DFT results

a-HfO2 slab with 6.7 surface OH per nm², reaction C6H6N* + H2 → aniline + H* at a full inhibitor layer of aniline (bound by aniline + OH* → C6H6N* + H2O; 4.2 per nm²), 1.19 nm² cell, gas at 10 Pa / transition-state theory on ωB97M-V//r2SCAN+rVV10 (remark: r2SCAN+rVV10 missed its lab check on layers' densities and losses; one patch of a glass that a learned potential made) / log10 of the desorption rate constant of the gaseous product in s⁻¹ at 250 °C: 11.7
the reaction CCHCH2CH(O)CHC* → CCHCH(O)CH2CC* + H* on W(110) / rev-vdW-DF2 (remark: this method missed its lab check) / transition-state energy relative to the adsorbed reactant: 0.51 eV
adsorbed AlBr on Mo(110) / RPBE//rev-vdW-DF2 (remark: the same calculation in rev-vdW-DF2 missed its lab check on binding energies; some starts fell apart, so it may be short-lived) / ΔG_ads (harmonic approximation, 200 °C, 10 Pa): -1.22 eV / ΔG_ads (harmonic approximation, 300 °C, 10 Pa): -0.98 eV / ΔG_ads (harmonic approximation, 400 °C, 10 Pa): -0.75 eV
elemental silicon, substitutional selenium adjacent to a fluorine interstitial (Se_Si–F_i), charge 0, C1 but nearly Cs symmetry, local vibrational mode: the only one, mainly a stretch of Si-F / r2SCAN (remark: a nearby empty level may soften the modes too much) / Δω_harm (²⁸Si→³⁰Si, one Si at 1.62 Å from defect F): -10.1 cm-1
monolayer Ga2Se3 in the α-In2Se3 structure, at +1% biaxial strain, relaxed from a polar start, fourfold metal below and sixfold above / HSE06 on r2SCAN+rVV10 geometries (remark: not checked against measurements) / valence band maximum at 0.33 of the way from Γ to M relative to the upper vacuum level: -6.700 eV / Γ-point CB edge position vs. top vacuum level: -4.918 eV
4H-SiC [P63mc], Ag on Si's site, on the 2b site with 4 C neighbours at a mean 1.89 Å / r2SCAN / nearest-neighbor Ag-C distance (charge state -3): 2.16 Å / silver displacement from the lattice site in the -3 charge state: 0.00 Å
a-InGaZnO4 at a low density of 4.75 g/cm³, Ga atom (bonded to 4 O; 2.35 Å from the defect) at interstitial H (charge +1; as a hydroxyl; nearest metals Ga at 2.3 Å, Ga at 2.6 Å, In at 2.7 Å, Ga at 2.9 Å and Ga at 3.1 Å) / r2SCAN (remark: such values missed their lab check; a learned potential made the glass; includes a lasting rearrangement of the glass) / ⁷¹Ga NMR quadrupolar coupling parameter C_Q: 16.1 MHz / EFG asymmetry parameter η: 0.47
single Cu atom on Te-deficient freestanding monolayer 1H-MoTe2, one Te atom removed from the top surface / HSE06+rVV10 on r2SCAN+rVV10 geometries (remark: the same calculation in r2SCAN+rVV10 missed its lab check; the highest hop lies on one face, not in the crossing) / transition-state energy for penetration relative to the free atom: -1.67 eV / relative energy of the pass-through transition state (zero: adatom on pristine sheet): -0.17 eV
clean Cu2O(111) surface, ordered monolayer of the phosphonic acid C12H24F3O3P (R-PO(OH)2 → RPO3H* + H*, R = 12,12,12-trifluorododecyl, H* on a surface anion), 3.23 molecules per nm², 1 per cell / rev-vdW-DF2 (remark: this kind of calculation missed its lab check; such changes were mostly too negative; a non-stoichiometric surface may be more stable; includes a rearrangement of the surface) / vacuum level shift ΔE_vac on coating, excluding band bending: 0.02 eV
amorphous Si3N4 with 4.3 NH2 and 4.3 NH per nm², reaction N-H* + Mo(cht)(CO)3 → N-Mo(CO)3(cht·H)* (Mo(cht)(CO)3 = tricarbonyl(cycloheptatriene)molybdenum), 1.16 nm² cell, gas at 10 Pa / transition-state theory on optB88-vdW//r2SCAN+rVV10 (remark: r2SCAN+rVV10 missed its lab check on sticking probabilities; a higher saddle may lie on the way; a lower path may exist; its edge-sharing tetrahedra may be unusually reactive; one patch of a glass that a learned potential made; the slab has a lower form; with estimated vibrations) / log10 of the surface reaction rate constant relative to the adsorbed state, k in s⁻¹, T = 250 °C: -3.2
clean ruthenium (0001) surface, (1-ethyl-1,4-cyclohexadiene)(ethylbenzene)ruthenium adsorbed on a full inhibitor layer of butanethiol (bound by BuSH → C4H9S* + ½ H2; 5.7 per nm²), 1.57 nm² cell / transition-state theory on optB88-vdW//r2SCAN+rVV10 (remark: not checked against measurements; with estimated vibrations) / log10[k_des,mol (s⁻¹)] at 150 °C: 11.4 / log10[k_des,mol (s⁻¹)] at 250 °C: 12.9
amorphous In-Ga-Zn-O (In:Ga:Zn = 1:4:1), Ga atom (bonded to 4 O; 3.53 Å from the defect) at interstitial H (charge +1; as a hydroxyl; nearest metals In at 2.5 Å, In at 2.7 Å, Ga at 3.0 Å, In at 3.2 Å and In at 3.3 Å) / r2SCAN (remark: not checked against measurements; a learned potential made the glass; without the cell's charged background, about 0.2 eV higher per unit of positive charge; with the core hole its sign may differ) / initial-state contribution to the Ga 1s binding energy shift from the average over Ga atoms in the defect-free film: -0.05 eV / initial-state contribution to the Ga 1s binding energy shift, referenced to the same atom with no defect present: 0.22 eV